Simulation summary

| compound | space group | system | experimental value | theory | remark | EA [eV] |
|---|---|---|---|---|---|---|
| MgZn2Te3 | - | (100)-oriented slab, t_film ≈ 11 Å, surface ∥ parent {110}_cubic, outermost Te → O | - | r²SCAN+D3(BJ) | - | 4.08 |
| GeSb2Te4 (GST124) | R3m, No. 160 | free-standing 2D crystal, 1 ML | - | rev-vdW-DF2 | doubtful | 4.38 |
| ZnGeN2 (zinc germanium nitride) | R3m, No. 160 | (11-20) face, thickness t = 9.7 Å | - | HSE06+D3(BJ) | - | 4.87 |
| α-cristobalite-like carbon dioxide(100) slab | - | thickness t = 4.1 Å | - | DFT-PBE | - | 3.27 |
| ZrGeO4 (zirconium germanate) | I41/a, No. 88 | (001) face, thickness t = 8.0 Å | - | DFT-PBE | - | 3.85 |
| orthorhombic perovskite strontium stannate(001) slab | Pnma, No. 62 | thickness t = 8.7 Å | - | DFT-PBE | - | 4.70 |
| BiSbSe3 | R3m | sheet, 3 layers | - | PBE+D3(BJ) | doubtful | 4.98 |
| 4H-zinc sulfide(11-20) slab | P63mc, No. 186 | thickness t = 3.8 Å | ZnS (phase not stated): electron affinity = 3.9 eV (300 K) | DFT-PBE | - | 2.66 |
| CsI3 (cesium triiodide) | Pnma, No. 62 | (001) face, thickness t = 10.5 Å | - | DFT-PBE | - | 4.07 |
| orthorhombic NaO4Cl | Cmcm | (001) surface, 14.2 Å film | - | DFT-PBEsol | - | 2.13 |
| Mg2ZnO3(010) slab | Immm, No. 71 | thickness t = 8.5 Å | - | DFT-PBEsol | - | 2.55 |
| GeSSe | - | free-standing 2D crystal | - | DFT-PBE | doubtful | 5.93 |